{"compound": "pristine (0001) facet of hexagonal-phase La2O3", "system": "O atom (in C5H7O2; bonded to C, and to 2 La of the surface) of reacted acetylacetone (enol) (split into C5H7O2 (on La) and H (on O)), surface concentration Γ = 0.83 nm⁻²", "method": "r2SCAN ΔSCF on r2SCAN+rVV10 geometries", "remark": "not checked against measurements; other products may be lower", "initial-state part of the O 1s shift (relative to O bonded to C in gaseous Hacac) [eV]": 0.35}
{"compound": "α-cristobalite SiO2(101) with 4.9 Q³ silanols/nm²", "system": "O atom (in C2H5OSb; bonded to C and Sb) of the adsorbed product of the step O-Sb(OEt)2* + H → O-Sb(OEt)* + EtOH (earlier: Sb(OEt)3 binds at O-H and loses OEt as EtOH), surface concentration Γ = 0.61 nm⁻²", "method": "r2SCAN ΔSCF on r2SCAN+rVV10 geometries", "remark": "its lab check passed, but had no case like this; the product may have lower forms", "initial-state term of ΔE_B(O 1s) relative to the substrate line [eV]": -0.56}